Computed values

crystal, system, method, remark, segregation energy from the film's middle (negative if favorable) [eV per Y]
"freestanding ZrO2 membrane with (001) faces and 6 cation layers, derived from the polar oIII polymorph (Pca2_1)", "P along c, 1×2 supercell, 2 × (OH⁻ on the P+ face, H⁺ on the P− face), 1 Y_Zr and 1 H_i per 53 Å² cell, dopants in the surface cation layer of the P− face", r2SCAN+rVV10, this method missed its lab check, -1.390